{"formula": "Ti6Sn2P", "sg": "P-62m", "xc": "r2SCAN", "spectral extent of optical hyperbolicity [eV]": 0.00, "mean imaginary dielectric constant ε₂ due to interband transitions at wavelengths of 800 to 2500 nm": 41}
{"formula": "monoclinic La-Sc-Ga compound La3Sc2Ga4", "sg": "C2/m, no. 12", "xc": "r2SCAN", "spectral extent of optical hyperbolicity [eV]": 0.00, "mean imaginary dielectric constant ε₂ due to interband transitions at wavelengths of 800 to 2500 nm": 33}
{"formula": "monoclinic La-Zn compound La2Zn", "sg": "C2/m, no. 12", "xc": "r2SCAN", "spectral extent of optical hyperbolicity [eV]": 0.00, "mean imaginary dielectric constant ε₂ due to interband transitions at wavelengths of 800 to 2500 nm": 60}
{"formula": "RaHg4", "sg": "I4/mmm", "xc": "r2SCAN", "spectral extent of optical hyperbolicity [eV]": 0.00, "mean imaginary dielectric constant ε₂ due to interband transitions at wavelengths of 800 to 2500 nm": 26}
{"formula": "TiNi12Ge3", "sg": "P4/mmm", "xc": "r2SCAN", "spectral extent of optical hyperbolicity [eV]": 0.00, "mean imaginary dielectric constant ε₂ due to interband transitions at wavelengths of 800 to 2500 nm": 59}
{"formula": "rhombohedral Ta-Ag-Au compound TaAgAu2", "sg": "R3m, no. 160", "xc": "r2SCAN", "spectral extent of optical hyperbolicity [eV]": 0.00, "mean imaginary dielectric constant ε₂ due to interband transitions at wavelengths of 800 to 2500 nm": 44}
{"formula": "hexagonal platinum silver boride (Pt3AgB)", "sg": "P-6m2, no. 187", "xc": "r2SCAN", "spectral extent of optical hyperbolicity [eV]": 0.00, "mean imaginary dielectric constant ε₂ due to interband transitions at wavelengths of 800 to 2500 nm": 24}
{"formula": "rhombohedral calcium titanium tantalum nitride (Ca4TiTa3N8)", "sg": "R-3m, no. 166", "xc": "r2SCAN", "spectral extent of optical hyperbolicity [eV]": 0.12, "mean imaginary dielectric constant ε₂ due to interband transitions at wavelengths of 800 to 2500 nm": 0.82}
{"formula": "BaRh2Zn3", "sg": "Cmcm", "xc": "r2SCAN", "spectral extent of optical hyperbolicity [eV]": 0.00, "mean imaginary dielectric constant ε₂ due to interband transitions at wavelengths of 800 to 2500 nm": 41}
{"formula": "tetragonal Pt4Ba2Ge3As", "sg": "P-4m2, no. 115", "xc": "r2SCAN", "spectral extent of optical hyperbolicity [eV]": 0.00, "mean imaginary dielectric constant ε₂ due to interband transitions at wavelengths of 800 to 2500 nm": 31}
{"formula": "tetragonal terbium nickel germanide (TbNi2Ge2)", "sg": "I4/mmm, no. 139", "xc": "r2SCAN", "spectral extent of optical hyperbolicity [eV]": 0.00, "mean imaginary dielectric constant ε₂ due to interband transitions at wavelengths of 800 to 2500 nm": 23}
{"formula": "tetragonal Sr-Pt-Ga compound SrPtGa6", "sg": "P4/mmm, no. 123", "xc": "r2SCAN", "spectral extent of optical hyperbolicity [eV]": 0.00, "mean imaginary dielectric constant ε₂ due to interband transitions at wavelengths of 800 to 2500 nm": 37}
{"formula": "tetragonal lead yttrium oxide (PbY2O2)", "sg": "I4/mmm, no. 139", "xc": "r2SCAN", "spectral extent of optical hyperbolicity [eV]": 1.96, "mean imaginary dielectric constant ε₂ due to interband transitions at wavelengths of 800 to 2500 nm": 1.1}
{"formula": "hexagonal Sc-Mg compound Sc5Mg4", "sg": "P6_3/mcm, no. 193", "xc": "r2SCAN", "spectral extent of optical hyperbolicity [eV]": 0.00, "mean imaginary dielectric constant ε₂ due to interband transitions at wavelengths of 800 to 2500 nm": 31}
{"formula": "orthorhombic V-Ag compound V3Ag", "sg": "Cmmm, no. 65", "xc": "r2SCAN", "spectral extent of optical hyperbolicity [eV]": 0.00, "mean imaginary dielectric constant ε₂ due to interband transitions at wavelengths of 800 to 2500 nm": 54}
{"formula": "orthorhombic Sr-Ag-In compound Sr2Ag3In2", "sg": "Cmcm, no. 63", "xc": "r2SCAN", "spectral extent of optical hyperbolicity [eV]": 0.00, "mean imaginary dielectric constant ε₂ due to interband transitions at wavelengths of 800 to 2500 nm": 36}
{"formula": "CaRh2PdC", "sg": "P4/mmm", "xc": "r2SCAN", "spectral extent of optical hyperbolicity [eV]": 0.00, "mean imaginary dielectric constant ε₂ due to interband transitions at wavelengths of 800 to 2500 nm": 28}
{"formula": "tetragonal Sc-Zr-In compound ScZr9In2", "sg": "P4/mmm, no. 123", "xc": "r2SCAN", "spectral extent of optical hyperbolicity [eV]": 0.00, "mean imaginary dielectric constant ε₂ due to interband transitions at wavelengths of 800 to 2500 nm": 55}
{"formula": "orthorhombic Li-Tl compound LiTl", "sg": "Cmce, no. 64", "xc": "r2SCAN", "spectral extent of optical hyperbolicity [eV]": 0.00, "mean imaginary dielectric constant ε₂ due to interband transitions at wavelengths of 800 to 2500 nm": 58}
{"formula": "tetragonal La-Ni-Ga-Sn compound LaNi2GaSn", "sg": "P4/nmm, no. 129", "xc": "r2SCAN", "spectral extent of optical hyperbolicity [eV]": 0.00, "mean imaginary dielectric constant ε₂ due to interband transitions at wavelengths of 800 to 2500 nm": 26}
{"formula": "Hf2ZrNi", "sg": "P4/mmm", "xc": "r2SCAN", "spectral extent of optical hyperbolicity [eV]": 0.00, "mean imaginary dielectric constant ε₂ due to interband transitions at wavelengths of 800 to 2500 nm": 55}
{"formula": "tetragonal Sr-Pd-Al-Sn compound SrPd2AlSn", "sg": "P4/nmm, no. 129", "xc": "r2SCAN", "spectral extent of optical hyperbolicity [eV]": 0.00, "mean imaginary dielectric constant ε₂ due to interband transitions at wavelengths of 800 to 2500 nm": 33}
{"formula": "orthorhombic Ca-Au-Sn compound CaAu8Sn2", "sg": "Immm, no. 71", "xc": "r2SCAN", "spectral extent of optical hyperbolicity [eV]": 0.00, "mean imaginary dielectric constant ε₂ due to interband transitions at wavelengths of 800 to 2500 nm": 55}
{"formula": "hexagonal Sr-Ni-Ir compound SrNi2Ir3", "sg": "P6/mmm, no. 191", "xc": "r2SCAN", "spectral extent of optical hyperbolicity [eV]": 0.00, "mean imaginary dielectric constant ε₂ due to interband transitions at wavelengths of 800 to 2500 nm": 56}
{"formula": "orthorhombic Ca-Sc-Ga compound CaScGa2", "sg": "Amm2, no. 38", "xc": "r2SCAN", "spectral extent of optical hyperbolicity [eV]": 0.10, "mean imaginary dielectric constant ε₂ due to interband transitions at wavelengths of 800 to 2500 nm": 25}
{"formula": "tetragonal Pd4Sr2Ge3Si", "sg": "P-4m2, no. 115", "xc": "r2SCAN", "spectral extent of optical hyperbolicity [eV]": 0.00, "mean imaginary dielectric constant ε₂ due to interband transitions at wavelengths of 800 to 2500 nm": 37}
{"formula": "Cu2AuGe", "sg": "Pnma", "xc": "r2SCAN", "spectral extent of optical hyperbolicity [eV]": 0.00, "mean imaginary dielectric constant ε₂ due to interband transitions at wavelengths of 800 to 2500 nm": 53}
{"formula": "rhombohedral La8AsTe4S3", "sg": "R-3m, no. 166", "xc": "r2SCAN+rVV10", "spectral extent of optical hyperbolicity [eV]": 0.19, "mean imaginary dielectric constant ε₂ due to interband transitions at wavelengths of 800 to 2500 nm": 26}
{"formula": "YZn3", "sg": "Cmcm", "xc": "r2SCAN", "spectral extent of optical hyperbolicity [eV]": 0.00, "mean imaginary dielectric constant ε₂ due to interband transitions at wavelengths of 800 to 2500 nm": 36}
{"formula": "tetragonal W-Pd-Cu compound WPd6Cu", "sg": "P4/mmm, no. 123", "xc": "r2SCAN", "spectral extent of optical hyperbolicity [eV]": 0.00, "mean imaginary dielectric constant ε₂ due to interband transitions at wavelengths of 800 to 2500 nm": 52}
{"formula": "monoclinic Ba-In-Ga compound BaIn11Ga", "sg": "C2/m, no. 12", "xc": "r2SCAN", "spectral extent of optical hyperbolicity [eV]": 0.00, "mean imaginary dielectric constant ε₂ due to interband transitions at wavelengths of 800 to 2500 nm": 87}
{"formula": "hexagonal AuFr3Po", "sg": "P6_3/m, no. 176", "xc": "r2SCAN+rVV10", "spectral extent of optical hyperbolicity [eV]": 0.86, "mean imaginary dielectric constant ε₂ due to interband transitions at wavelengths of 800 to 2500 nm": 1.2}